Calculated properties

Formula  Symmetry  System  Method  Remark  Result
triclinic Zn₃MgSi₄As₈  P1  -  PET-MAD-S 1.6 (machine-learned potential)  -  transverse speed of sound in a polycrystal 3.035 km/s; elastic Debye temperature 357.7 K
1T-TiS2  P-3m1  +2.25% shear strain between [11-20] and [1-100]  rVV10  -  lowest optical phonon at the zone centre (negative if imaginary) 104.5 cm⁻¹
orthorhombic AuCsO  Cmcm  -  PBEsol  -  mean electronic relative permittivity 3.890
trigonal CoIrScO₆  P312  on the lattice of LaIrCoO6  MACE-MPA-0 (machine-learned potential)  without LO-TO splitting  highest zone-center phonon frequency 595 cm-1
orthorhombic ordered Ta₃Te₁.₅S₀.₅  Amm2  -  vdW-DF3-opt2  -  volume 21.6 Å³/atom
monoclinic InZn₂CoMg₂  C2/m  -  HSE06  -  calculated band gap 0.00 eV
rhombohedral Sb₃S₂  R-3m  -  PET-OMAD-S (machine-learned potential)  -  formation energy -0.12 eV/atom
rhombohedral WS₂  -  +2.4% uniaxial strain along [1-100]  GFN1-xTB (tight binding)  doubtful: it relaxed to a cell whose proportions differ from the given one's by over 8%  energy relative to the unstrained cell 5.653 meV/atom; uniaxial stress, positive in tension 4.347 GPa